Calculated properties

OH-terminated α-cristobalite SiO2(101), 4.9 single SiOH/nm², reaction O-SiH(NMe2)2* + O3 → O-SiH(NMe2)(NMeCH2-OOOH)* (oxidant's insertion; following O-H* + SiH(NMe2)3 → O-SiH(NMe2)2* + HNMe2; the grafted Si is bonded to one O of the surface), 1.63 nm² cell
functional: r2SCAN+rVV10
remark: the saddle covers only a later part of the step; the saddle may be that of another motion
net Bader charge of the reacting C atom at the saddle point: 0.80 e
net Bader charge of the reacting H atom at the saddle point: 0.58 e

Co(tmeda)(CH3)Cl adsorbed on Co(0001), tmeda: tetramethylethylenediamine
functional: optB88-vdW//rev-vdW-DF2
remark: the same calculation in rev-vdW-DF2 missed its lab check; some starts fell apart, so it may be short-lived
formation energy E_f with respect to solid cobalt and gaseous CH4, NH3, HCl and H2: 4.94 eV

the reaction CH3O* → CH3* + O* on Si/Ti-terminated Ti5Si3(0001)
functional: harmonic transition-state theory on rev-vdW-DF2
remark: this method missed its lab check on barriers; the program warned about an electronic state
log10(kf/s⁻¹) at 200 °C: 4.7
log10(kf/s⁻¹) at 300 °C: 6.2
log10(kf/s⁻¹) at 400 °C: 7.3

zinc blende InAs, substitutional erbium impurity at the indium site, neutral
functional: PBEsol (partly with r2SCAN force constants) + T-matrix and Boltzmann transport
remark: the same calculation in r2SCAN missed its lab check; the host's gap nearly or wholly closes in this functional
lattice thermal conductivity κL (300 K, 1e17 defects/cm³): 20.8 W/(m·K)
phonon thermal conductivity at 300 K and a defect density of 1 × 10¹⁸ cm⁻³: 20.4 W/(m·K)
κL at 300 K with 1 × 10¹⁹ defects/cm³: 17.8 W/(m·K)
κ_latt(300 K) at a defect concentration of 1×10²⁰ cm⁻³: 11.3 W/(m·K)
lattice thermal conductivity at 300 K for a defect concentration of 1 × 10²¹ cm⁻³: 5.46 W/(m·K)

amorphous InGaZnO4 generated with a cooling rate of 270 K/ps, In atom (bonded to 5 O; to 6 O without the defect; 2.12 Å from the defect) at an O vacancy (charge +2; the missing O was bonded to 1 In, 1 Ga and 1 Zn; nearest metals Zn at 1.7 Å, In at 2.1 Å, Ga at 2.9 Å, Zn at 3.2 Å and Zn at 3.5 Å)
functional: DFT (r2SCAN)
remark: not checked against measurements; a learned potential made the glass; includes a lasting rearrangement of the glass; without the cell's charged background, about 0.2 eV higher per unit of positive charge; with the core hole its sign may differ
In 1s binding energy shift without final-state effects, relative to the In average in the defect-free film: 0.45 eV
In 1s binding energy shift without final-state effects, relative to the same atom in the absence of the defect: 1.01 eV

gaseous TeO(OH)2, name: dihydroxooxotellurium
functional: ωB97M-V without VV10//ωB97X-D3(BJ)
remark: not checked against measurements
static isotropic electronic polarizability α_iso: 7.19 Å³

third transition state in the aqueous oxidation of the In-P bond of In(OH)2(H2O)-PH2 (a cluster model of InP) by H2O2, 3 further explicit waters, etchant at 1 mol/L, multistep oxidation; at this point: In-O forms
functional: ωB97M-V/SMD//B3LYP-D4
In–P(leaving group) Wiberg bond index: 0.74
IAO charge on the central In atom: 1.36 e
IAO charge on the leaving P: 0.91 e
Wiberg bond order of the In–O bond being formed: 0.07

amorphous multicomponent oxide with In, Ga and Zn cations in a mole ratio of 1:3:2, In atom (bonded to 4 O; 3.16 Å from the defect) at interstitial H (charge -1; as H on metal; nearest metals Zn at 1.7 Å, Zn at 2.1 Å, Ga at 2.5 Å, In at 3.2 Å and Zn at 3.4 Å)
functional: DFT (r2SCAN)
remark: such values missed their lab check, which had only other elements; a learned potential made the glass; usually not the lowest form at this charge
¹¹⁵In C_Q: -301 MHz
asymmetry parameter η of the electric field gradient tensor: 0.25

(111) surface of silicon with every outermost atom terminated by a single hydrogen atom, etch step (*Si)3Si• + Br2(g) → (*Si)3SiBr + Br(g) (the dangling bond taking Br from Br2), 1.15 nm² cell
functional: HSE06-D3(BJ)//r2SCAN+rVV10 with a CCSD(T) cluster correction
remark: this method missed its lab check on barriers; a lower path may exist; its electronic state is in doubt; no saddle was found; semilocal DFT tends to lower or remove radicals' barriers
effective activation energy Ea,eff (largest rise from any state to any subsequent state, desorption included): 0.25 eV

amorphous multicomponent oxide with In, Ga and Zn cations in a mole ratio of 5:1:6, In atom (bonded to 5 O; to 6 O without the defect; 2.53 Å from the defect) at an O vacancy (charge +2; the missing O was bonded to 4 In; nearest metals In at 1.7 Å, In at 2.1 Å, In at 2.3 Å, In at 2.5 Å and Zn at 3.2 Å)
functional: HSE06 on r2SCAN geometries
remark: such values missed their lab check, which had only other elements; a learned potential made the glass; includes a lasting rearrangement of the glass
¹¹⁵In C_Q: -102 MHz

CaTiO3 in the perovskite structure with 1 H_i and 1 Ti-site Al per 8 f.u., lowest arrangement found, stress-free, space group P1, pseudocubic axes a ≤ b ≤ c, single domain at 0 K and fixed strain
functional: r2SCAN+rVV10 with PBEsol's Born charges and ε∞
remark: this method missed its lab check; the cell is polar, so this may be a frozen ferroelectric's response; r2SCAN+rVV10 overestimates undoped CaTiO3's permittivity
large-signal εr (E ∥ b, ±1 MV/cm): 112
ΔPb at 1 MV/cm (stiffer polarity): 9.11 μC/cm2
energy-storage density W at E = 1 MV/cm (E ∥ b, stiffer polarity): 3.89 J/cm³
ΔPb from 0 to 1 MV/cm (E ∥ b, softer sense): 10.57 μC/cm2
stored energy density ∫E dP from 0 to 1 MV/cm along b, on the softer side of the P–E curve: 4.84 J/cm³

near-interfacial V_O in an amorphous Al2O3/InGaZn4O7 bilayer, both layers amorphous, 2.6 Å into the amorphous InGaZn4O7 from interface 2, total charge 0, reaction: the O vacancy + H2 → 2 H on its cations
functional: HISS + transition-state theory with a kT/h prefactor
remark: one path at one site in one model; not checked against measurements
common logarithm of the zero-point-corrected back-reaction rate in s⁻¹ at 125 °C: -6.0
common logarithm of the zero-point-corrected back-reaction rate in s⁻¹ at 400 °C: 2.0

baddeleyite-type HfO2, tin–vacancy complex (SnHf–VO), charge +1, spin 1/2, on the O site with 3 Hf at a mean 2.08 Å, about C1 symmetry, nucleus: O with 3 Hf at 2.12 to 2.23 Å and 1 Sn at 2.27 Å, 2.27 Å from the atom with the most spin
functional: DD-PBE0 on HSE06 geometries
remark: this charge is never the stable one
Fermi contact hyperfine coupling a_iso of ¹⁷O: -37.9 MHz
b(¹⁷O) in A∥ = a + 2b: -6.97 MHz
¹⁷O quadrupole coupling constant: -1.96 MHz
net unpaired spin inside the atomic Voronoi polyhedron: 0.053 electrons

gaseous RhCp(CO)(PF3), name: carbonyl(cyclopentadienyl)(trifluorophosphine)rhodium
functional: ωB97M-V//ωB97X-D3(BJ)
cation energy change on optimisation from the neutral molecule's geometry: -0.45 eV

corundum (Al2O3), carbon–nitrogen complex (CAl–NO), charge 0, C1 symmetry, local vibrational mode: the 3rd highest of 3
functional: HSE06 at r2SCAN's lattice
remark: its lab check passed, but had no case like this
harmonic frequency ω: 1022 cm⁻¹

gaseous HfH4, name: hafnium tetrahydride
functional: r2SCAN-D4//ωB97X-D3(BJ)
remark: not checked against measurements
IE_v: 10.56 eV
IP_ad (cation rearranges during geometry optimization): 8.86 eV
EA_v: 0.36 eV
adiabatic electron affinity EA_ad: 0.58 eV
vertical detachment energy (VDE) of the anion: 0.99 eV